{"compound": "GaIn₃N₂Sb₂", "space_group": "Pm", "system": "under uniaxial strain of -1.2% in the [001] direction", "method": "WC", "remark": "doubtful: the average over energy may be far from the value at the Fermi level itself, and can even change the other way", "N(E) within ~0.2 eV of E_F [states/eV per atom]": 0.274}
{"compound": "TiIrCuIn", "space_group": "F4̄3m", "system": "+1.6% equibiaxial strain in (111)", "method": "r2SCAN", "N(E) within ~0.2 eV of E_F [states/eV per atom]": 0.794, "mean carrier speed at the Fermi energy [10⁵ m/s]": 3.105, "ΔE vs. the undeformed cell [meV atom⁻¹]": 6.539, "average in-plane stress (σ_xx + σ_yy)/2 (tensile > 0) [GPa]": 4.308}
{"compound": "Nb₃B₄", "space_group": "Immm", "system": "+2.4% equibiaxial strain in (010)", "method": "v2-sregTM", "N(E) within ~0.2 eV of E_F [states/eV per atom]": 0.297}
{"compound": "SrRu₂Ga₅", "space_group": "Immm", "method": "r2SCAN", "N(E) within ~0.2 eV of E_F [states/eV per atom]": 0.501}
{"compound": "AuInSe2", "space_group": "R-3m", "method": "mBEEF", "N(E) within ~0.2 eV of E_F [states/eV per atom]": 0.465, "mean carrier speed at the Fermi energy [10⁵ m/s]": 5.911}
{"compound": "Br", "space_group": "I4/mmm", "method": "PBEsol+D3", "N(E) within ~0.2 eV of E_F [states/eV per atom]": 0.433, "mean carrier speed at the Fermi energy [10⁵ m/s]": 12.62}
{"compound": "Ru₂NiAl₄", "space_group": "R3̄m", "method": "PBEsol", "N(E) within ~0.2 eV of E_F [states/eV per atom]": 0.455, "shear modulus (VRH average) [GPa]": 60.35, "VRH-averaged elastic modulus E [GPa]": 161.3, "C11 [GPa]": 272.0, "C12 [GPa]": 121.4, "C13 [GPa]": 121.8}
{"compound": "Zr₃Ga₄", "space_group": "Immm", "method": "PBEsol", "N(E) within ~0.2 eV of E_F [states/eV per atom]": 0.457}
{"compound": "TlMnF₆", "space_group": "R3̄", "method": "PBEsol+SOC", "N(E) within ~0.2 eV of E_F [states/eV per atom]": 0.372, "largest on-site spin moment [μ_B]": 2.769, "magnitude of the largest atomic orbital magnetic moment [μ_B]": 0.024}
{"compound": "Ni4Ru3Al", "space_group": "Pmmm", "system": "+1.5% biaxial strain in the (001) plane", "method": "WC", "N(E) within ~0.2 eV of E_F [states/eV per atom]": 1.231}
{"compound": "Ni₃Mg", "space_group": "I4/mmm", "method": "TM", "remark": "doubtful: the average over energy may be far from the value at the Fermi level itself, and can even change the other way", "N(E) within ~0.2 eV of E_F [states/eV per atom]": 1.043}
{"compound": "Ag₂Te₂Se", "space_group": "C2/m", "method": "HSE06", "N(E) within ~0.2 eV of E_F [states/eV per atom]": 0.377}
{"compound": "Ca₂Fe₂Pb₂C", "space_group": "C2/m", "system": "-3% equibiaxial strain in (001)", "method": "r2SCAN", "N(E) within ~0.2 eV of E_F [states/eV per atom]": 0.532, "ΔE vs. the undeformed cell [meV atom⁻¹]": 12.52, "average in-plane stress (σ_xx + σ_yy)/2 (tensile > 0) [GPa]": -3.215}
{"compound": "Sc₅Pt₄Li", "space_group": "P4/mmm", "system": "(001) in-plane biaxial strain of -2.4%, no out-of-plane cell relaxation", "method": "r2SCAN", "N(E) within ~0.2 eV of E_F [states/eV per atom]": 0.659, "average in-plane stress (σ_xx + σ_yy)/2 (tensile > 0) [GPa]": -7.031}
{"compound": "Ti₅Ge₂Si₃", "space_group": "P2/m", "method": "PBEsol", "N(E) within ~0.2 eV of E_F [states/eV per atom]": 0.556}
{"compound": "TcCuF6", "space_group": "R-3", "method": "OFR2", "remark": "doubtful: the average over energy may be far from the value at the Fermi level itself, and can even change the other way", "N(E) within ~0.2 eV of E_F [states/eV per atom]": 1.484}
{"compound": "WIr₇", "space_group": "Fm3̄m", "method": "PBEsol", "N(E) within ~0.2 eV of E_F [states/eV per atom]": 0.638}
{"compound": "Mn₆SiGeC₂", "space_group": "I4̄2m", "system": "(001) in-plane biaxial strain of +3%, no out-of-plane cell relaxation", "method": "PBEsol", "remark": "doubtful", "N(E) within ~0.2 eV of E_F [states/eV per atom]": 0.508, "degree of spin polarisation around E_F [%]": -4.87, "largest on-site spin moment [μ_B]": 1.760, "ΔE vs. the undeformed cell [meV atom⁻¹]": 30.55, "average in-plane stress (σ_xx + σ_yy)/2 (tensile > 0) [GPa]": 14.72}
{"compound": "Al₂Au₂Sn", "space_group": "P3m1", "method": "r2SCAN", "N(E) within ~0.2 eV of E_F [states/eV per atom]": 0.359}
{"compound": "Sr2Pd4As3Pb", "space_group": "P-4m2", "method": "MS-B86bl", "N(E) within ~0.2 eV of E_F [states/eV per atom]": 0.537}
{"compound": "PdAgBr₆", "space_group": "C2/m", "system": "(001) in-plane biaxial strain of +1.5%, no out-of-plane cell relaxation", "method": "TASK", "N(E) within ~0.2 eV of E_F [states/eV per atom]": 0.361}
{"compound": "VCu₈", "space_group": "I4/mmm", "system": "under uniaxial strain of +1.5% in the [001] direction", "method": "HSE06", "remark": "not the ground state", "N(E) within ~0.2 eV of E_F [states/eV per atom]": 0.277, "degree of spin polarisation around E_F [%]": 2.63, "largest on-site spin moment [μ_B]": 2.334}
{"compound": "V₂Re₂C₃", "space_group": "C2/m", "method": "AM05", "N(E) within ~0.2 eV of E_F [states/eV per atom]": 0.490}
{"compound": "Mg₄RhPd₂Ag", "space_group": "R3̄m", "method": "r2SCAN+rVV10", "N(E) within ~0.2 eV of E_F [states/eV per atom]": 0.402}
{"compound": "Ti₃Cr₂C₂N₃", "space_group": "I4mm", "system": "at 12 GPa", "method": "PBEsol", "N(E) within ~0.2 eV of E_F [states/eV per atom]": 0.469, "degree of spin polarisation around E_F [%]": 1.99, "largest on-site spin moment [μ_B]": 2.189}
{"compound": "ScTi₂NiO₆", "space_group": "R3", "method": "r2SCAN", "N(E) within ~0.2 eV of E_F [states/eV per atom]": 0.368, "degree of spin polarisation around E_F [%]": -99.52, "largest on-site spin moment [μ_B]": 1.555}
{"compound": "potassium hexaboride (KB₆)", "space_group": "Pm3̄m", "method": "r2SCAN", "N(E) within ~0.2 eV of E_F [states/eV per atom]": 0.203, "shear modulus (VRH average) [GPa]": 114.3, "VRH-averaged elastic modulus E [GPa]": 269.4, "C11 [GPa]": 367.4, "C12 [GPa]": 25.89, "C44 [GPa]": 86.85}
{"compound": "Ge₉Sn", "space_group": "I4̄", "system": "-1.6% equibiaxial strain in (001)", "method": "PBEsol+SOC", "N(E) within ~0.2 eV of E_F [states/eV per atom]": 0.016}
{"compound": "Au5Zn4Ge", "space_group": "P4/mmm", "method": "HSE06", "N(E) within ~0.2 eV of E_F [states/eV per atom]": 0.193}
{"compound": "Mn₂NiZn₃", "space_group": "P4/mmm", "method": "BLYP", "N(E) within ~0.2 eV of E_F [states/eV per atom]": 0.636, "degree of spin polarisation around E_F [%]": -43.32, "largest on-site spin moment [μ_B]": 2.814}
{"compound": "CrMoN₂", "space_group": "P4/mmm", "method": "PBEsol", "N(E) within ~0.2 eV of E_F [states/eV per atom]": 0.735, "mean carrier speed at the Fermi energy [10⁵ m/s]": 3.775, "degree of spin polarisation around E_F [%]": 7.94, "largest on-site spin moment [μ_B]": 2.259}
{"compound": "MoNiCuAl", "space_group": "P4mm", "system": "-1% equibiaxial strain in (100)", "method": "r2SCAN", "N(E) within ~0.2 eV of E_F [states/eV per atom]": 0.479, "mean carrier speed at the Fermi energy [10⁵ m/s]": 4.884}